Calculated properties

SnCd₄S₃Te₂ [Cm], neutral Cd vacancy defect (site 4 of 4), supercell size: 30 atoms, reference: pure elements / PET-OMat-S (machine-learned potential) / defect formation energy 0.4 eV
ordered In₀.₂₅Al₀.₇₅As [I2₁2₁2₁], neutral Al vacancy defect (site 1 of 3), supercell size: 32 atoms, reference: pure elements / r2SCAN+D3(BJ)-ATM / defect formation energy 4.4 eV
ScSbNi₂O₆ [R3], Ge dopant on a Ni site (site 2 of 2), 1 in every 8 substituted / OFR2 (remark: doubtful: it includes the strain energy of another functional's geometry) / substitution energy E_sub 1.2 eV
Cd₂MgSe₃ [Cm], As dopant on a Se site (site 2 of 6), 1 in every 12 substituted / PBEsol+D3 (remark: doubtful: the moment doesn't fit the electron count, so bands are partly filled on this k-mesh) / total magnetic moment per cell 0.556 μ_B / maximum local spin moment 0.239 μ_B
Al₅Co₆Ti (010) surface [Cmmm], film 6.0 angstroms in thickness / r²SCAN / workfunction 4.9 eV
In8TeS2Se5, neutral In vacancy (site 1 of 8) in a sheet, 32-atom cell / HSE06 (remark: doubtful) / total magnetic moment per cell 0.000 μ_B / maximum local spin moment 0.000 μ_B
CuAgF₃ [Pnma] / AM05 (remark: doubtful: it includes the strain energy of another functional's geometry) / formation energy per atom -1.3 eV atom⁻¹
ordered Ag₂Zn₀.₅Cd₀.₅AlTe₄ [C2] / PBEsol / volume 30 Å³/atom
ZnBeS₂, (010) surface slab, ≈7-Å-thick layer, film plane {110} in the underlying cubic frame / PBEsol+D3(BJ) / ionisation energy 6.3 eV
Ba5Ga5Sn [P-6m2], Hg substituting for Ga (3-fold site), 1 in 20 / r²SCAN / substitution energy E_sub 0.1 eV
W2SiGe3 [Amm2] / PBEsol / calculated band gap 0.0 eV
CuAuSr₂ (010) surface [P2₁/m], film 8.9 angstroms in thickness / r2SCAN+SOC / electronic density of states near the Fermi level (within about 0.2 eV) 0.460 states/eV per atom
Al₂Zn₂Au₅ [C2/m] / r²SCAN / electronic density of states near the Fermi level (within about 0.2 eV) 0.239 states/eV per atom
Ga₂BN₂P [Imm2] / SevenNet-0 (machine-learned potential) / K0 108 GPa
ordered Ge₀.₇₅Si₀.₂₅ [P2₁/m] / HSE06 / volume 22 Å³/atom
Fe₂SrO₆ [P3̄1m] / PBEsol+SOC (remark: not the ground state) / net magnetization 0.7 Bohr magnetons per atom
PtCs₂P₂ [C2/c], C dopant on a P site, 1 in every 12 substituted / PBE0 (remark: doubtful) / calculated largest energy gap near the Fermi level 1.615 eV / calculated electronic gap between occupied and empty levels 1.615 eV
TlKI₂ (112̄0) surface [R3̄m], film 12.3 angstroms in thickness / LDA / calculated band gap 2.5 eV
Al₃Hf₁₂Mg [P4/mmm], neutral Hf self-interstitial, supercell size: 32 atoms, reference: pure elements / r2SCAN+SOC (remark: doubtful: it includes the strain energy of another functional's geometry) / defect formation energy 4.9 eV
RhBaO₆I (112̄0) surface [P312], film 7.9 angstroms in thickness / mBEEF / electron affinity 4.7 eV
MgCaLi₂Cl₆ [R3], Sc dopant on a Ca site, 1 in every 4 substituted / r²SCAN (remark: doubtful: the run may have ended in a false, metastable or unconverged electronic or spin state) / substitution energy E_sub 2.1 eV
Mg2Au3Bi [P4/mmm], (101) surface, 15.8 Å film / PBEsol / calculated band gap 0.0 eV
Fe₂ScYCGe₂ [Cm], neutral Y self-interstitial, supercell size: 28 atoms, reference: pure elements / HSE06 (remark: doubtful: it includes the strain energy of another functional's geometry) / defect formation energy 4.2 eV
Al₂NiSr [R3m] / HSE06 / calculated band gap 0.0 eV
ordered InSe₀.₇₅S₀.₂₅ [P3̄m1] / optB88-vdW / calculated largest energy gap near the Fermi level 0.471 eV / calculated electronic gap between occupied and empty levels 0.471 eV
ordered WS₀.₅Te₁.₅ [Pm] / LAK / electronic density of states near the Fermi level (within about 0.4 eV) 0.188 states/eV per atom
In₃Ag₂Au₃ [C2/m] / r²SCAN / unit-cell parameter a 9.312 Å / lattice constant b 3.712 Å / unit-cell parameter c 9.396 Å
ordered InP₀.₅As₀.₂₅Sb₀.₂₅ [Cm], Si dopant on an As site (site 2 of 2), 1 in every 4 substituted / PET-OMat-S (machine-learned potential) / substitution energy E_sub 1.3 eV
ordered Sr₀.₅Ca₀.₅CrO₄ (100) surface [I4̄m2], film 7.4 angstroms in thickness / HSE06 / electron affinity 4.2 eV
Ba3Lu2O6 [I4/mmm], (101) surface, 4.2 Å film / HSE06 / calculated minimum direct band gap 3.726 eV
Mn2CoSn [F-43m], Mo substituting for Mn (next to 4 Co and 4 Mn), 1 in 16 / r²SCAN / electronic density of states near the Fermi level (within about 0.4 eV) 0.780 states/eV per atom / spin polarisation of the electronic states near the Fermi level -42.55 % / total magnetic moment per cell 61.56 μ_B / maximum local spin moment 3.600 μ_B
PdMoHf₄ [P4/mmm], Y dopant on a Hf site (next to 9 Hf, 1 Mo and 4 Pd), 1 in every 16 substituted / OFR2 / electronic density of states near the Fermi level (within about 0.4 eV) 1.218 states/eV per atom